First-principles data

When substitutional As on the N site (next to 1 P) in Zn2PN3 (space group Cmc21, #36) (sublattice concentration 1/18) is calculated with HSE, the a is 9.545 Å, the b lattice parameter is 5.555 Å, the cell length c is 4.961 Å, the avg. dopant–NN distance is 2.128 Å and the change in average atomic volume is 4.597 %.
When a neutral Te vacancy (site 3 of 4) in MgCd5S2Te4 (space group Cm, #8) (simulation box of 24 atoms) is calculated with HSE, the mean radial displacement of the defect's first coordination shell (positive outward) is -0.086 Å and the greatest distance moved by any host atom is 1.199 Å.
We ran HSE on the (11-20) facet of ScCuOS (space group R-3m, #166) (3.6 Å thick) and found that its specific surface energy is 0.69 J m⁻².
We ran r²SCAN on the (100) facet of YRu2Ge2 (space group I4/mmm, #139) (6.3 Å thick) and found that its mean density of states in a window of roughly ±0.2 eV centred on EF is 0.666 states/eV per atom.
When the (111) facet of NbW (space group Fd-3m, #227) (7.4 Å thick) is calculated with GGA-PBEsol, the specific surface energy is 3.31 J m⁻².
When Ir2Rh (space group I41/amd, #141) is calculated with TASK, the mean density of states in a window of roughly ±0.4 eV centred on EF is 1.006 states/eV per atom.
When a neutral I vacancy in Rb2TeBr4I2 (space group I4/m, #87) (simulation box of 36 atoms) is calculated with LDA (remark: doubtful), the calculated widest band gap in the vicinity of the Fermi level is 0.957 eV.
When substitutional Bi on the Si site in ordered ZnSn0.5Si0.5N2 (space group Pmn21, #31) (sublattice concentration 1/4) is calculated with r²SCAN, the total spin moment ms of the cell is 0.926 μ_B and the highest spin moment of any atom is 0.180 μ_B.
When P substituting for N in Sr2RhPtN (space group P4/mmm) (1 in 6) is calculated with HSE, the substitution energy is 0.70 eV.
We ran SevenNet-l3i5 (machine-learned potential) on the (100) surface of Ca2AsH (space group P4/nmm) (8.7 Å film) and found that its specific surface energy is 0.46 J m⁻².
When the (110) facet of Pd3Se (space group Cmcm, #63) (13.6 Å thick) is calculated with BLYP (remark: doubtful: it includes the strain energy of another functional's geometry), the specific surface energy is 0.65 J m⁻².
When a sheet of Ni2Al2Se5 (space group P-3m1) (1 layer) is calculated with rVV10 (remark: not the ground state; doubtful), the cleavage energy Ecl is 0.33 J m⁻².
We ran HSE03 on the (10-10) surface of kotulskite (PdTe) (space group P63/mmc) (10.8 Å film) and found that its work function φ is 4.92 eV.
When substitutional Rh on the Cu site in delafossite YCuO2 (space group R-3m, #166) (14.3% Rh doping) is calculated with HSE, the a is 3.535 Å, the cell length c is 17.14 Å, the average bond length at the dopant site (2 nearest neighbors) is 1.909 Å and the change in average atomic volume is 0.808 %.
When Rb2MoCl4Br2 (space group I4/mmm) is calculated with r²SCAN, the V/N is 30.2 Å^3/atom.
We ran r²SCAN on Si substituting for Ge in kesterite Cu2ZnGeS4 (space group I-4) (1 in 4) and found that its substitution energy is -0.90 eV.
When the (010) surface of SnSeTe (space group Pnma) (8.0 Å film) is calculated with HSE (remark: doubtful: this k-mesh is coarse for a metal), the IP is 5.20 eV.
When ordered CsFeI2.5Br0.5 (space group Cm, #8) is calculated with r²SCAN, the E_f is -1.15 eV per atom.
When CoMoP2 (space group P63/mmc, #194) is calculated with r²SCAN, the E_f is -0.63 eV per atom.
We ran rVV10 on the (001) facet of Pd4Te (space group P-421c, #114) (14.4 Å thick) and found that its work function φ is 4.96 eV.
We ran LDA on the (100) facet of Mg2MnSe3 (space group Imm2, #44) (6.3 Å thick) (remark: not the ground state) and found that its IP is 5.36 eV.
We ran HSEsol on a (0001) film of Y3Co2 (about 12 Å thick) and found that its mean density of states in a window of roughly ±0.2 eV centred on EF is 0.644 states/eV per atom.
We ran MS-PBEl on neutral antisite Sn on the Zn sublattice in La5Zn2Sn (space group I4/mcm, #140) (vs. pure elements, 32 atoms/cell) (remark: doubtful: it includes the strain energy of another functional's geometry) and found that its defect formation enthalpy ΔHf is -1.33 eV.
We ran HISS on the (001) facet of Mg5ZnGa6 (space group Immm, #71) (6.3 Å thick) and found that its calculated Eg is 0.00 eV.